BaF2 (space group Fm-3m), fluorite-type structure, in shear on (001) along [100], other stresses relaxed by r2SCAN meta-GGA (remark: not checked against measurements; approximate; only a few wavevectors were tested) → ideal strength (true stress, limited by phonon instability) 7.05 GPa, engineering shear strain at the onset of instability 29.3 %
cubic ruthenium silicide (RuSi) (space group Pm-3m), uniaxial strain ⊥ (111), zero transverse strain by r2SCAN meta-GGA (remark: not checked against measurements; approximate; only a few wavevectors were tested) → ideal strength (true stress, limited by phonon instability) 19.6 GPa, engineering strain at which the crystal first becomes unstable in tension 7.0 %
cubic beryllium telluride (BeTe) (space group F-43m), tensile axis ∥ [100], all other σij = 0 by r2SCAN meta-GGA (remark: not checked against measurements; approximate; only a few wavevectors were tested) → ideal strength (true stress, limited by phonon instability) 20.7 GPa, engineering strain at which the crystal first becomes unstable in tension 27.9 %
tetragonal zirconium oxide (ZrO2) (space group P4_2/nmc), tetragonal phase, tensile loading in the [110] direction, all other stress components relaxed by r2SCAN meta-GGA (remark: not checked against measurements; approximate; only a few wavevectors were tested) → true stress at the onset of the first instability (elastic) 13.8 GPa, engineering strain at which the crystal first becomes unstable in tension 3.3 %
orthorhombic nickel silicide (NiSi) (space group Pnma), MnP-type phase, cell edges b < a < c, uniaxial strain ⊥ (010), laterally clamped by r2SCAN meta-GGA (remark: not checked against measurements; approximate; only a few wavevectors were tested) → ideal strength (true stress, limited by phonon instability) 27.3 GPa, engineering strain at which the crystal first becomes unstable in tension 14.7 %
tetragonal intermetallic TiAl (space group P4/mmm), L1₀, uniaxial tension along [110], other stresses relaxed by r2SCAN meta-GGA (remark: not checked against measurements; approximate; only a few wavevectors were tested) → ideal strength (true stress, limited by phonon instability) 8.69 GPa, engineering strain at which the crystal first becomes unstable in tension 7.4 %